First-principles data

| Crystal | Space group | System | Theory | Remark | Result | experiment |
|---|---|---|---|---|---|---|
| NpNi$_2$Si$_2$ | #139 | +2.25% biaxial strain in the (110) plane, other dimensions held | GGA-PBEsol | - | mean nearest-neighbour distance 2.450 Å; d$_{max}$ from Si to its first coordination shell 2.446 Å | - |
| Y$_3$CuO | #127 | - | MACE-MPA-0 (machine-learned potential) | - | Voigt–Reuss–Hill shear modulus 44.62 GPa; polycrystalline Young's modulus (Hill) 112.0 GPa; single-crystal elastic constant C11 128.1 GPa; single-crystal elastic constant C12 43.09 GPa; single-crystal elastic constant C13 52.49 GPa; single-crystal elastic constant C33 135.8 GPa | - |
| Sr2NbN3 | C2/c | +1% biaxial strain in the (001) plane | GGA-PBEsol | - | orientationally averaged effective hole mass (harmonic average) 1.845 m0; strain energy 1.422 meV/atom; mean in-plane stress (negative in compression) 1.429 GPa | - |
| La4Ga2O | I4/mmm | - | GGA-PBEsol | without LO-TO splitting | ω$_{max}$(Γ) 375 cm⁻¹ | - |
| Ti4Co3IrBi4 | P-43m | - | r²SCAN | - | cell volume per atom 18.6 Å³ per atom | - |
| CAl$_4$Cl$_6$O | #160 | - | r²SCAN+D3(BJ) | - | formation energy from the elements -1.08 eV atom⁻¹ | - |
| CaFeTeO6 | P312 | spins up-up-down | PBEsol+SOC | doubtful | energy relative to the FM-initialized state 4.311 meV per Fe atom | - |
| Mg$_3$HgAu$_2$ | #123 | - | HSE | - | calculated energy gap 0.00 eV | - |
| ZnGaSnBi$_3$ | #44 | - | GGA-PBEsol | - | cell volume per atom 33.4 Å³ per atom | - |
| ZnO | #87 | - | r²SCAN | - | calculated energy gap 1.50 eV | ZnO (wurtzite, P63mc): band gap = 3.37 eV |
| Bi2Se2ICl | P3m1 | - | r²SCAN+D3(BJ) | - | cell volume per atom 32.2 Å³ per atom | - |
| ScSiS3 | P-31m | - | r²SCAN+D3(BJ) | - | bulk modulus 35 GPa | - |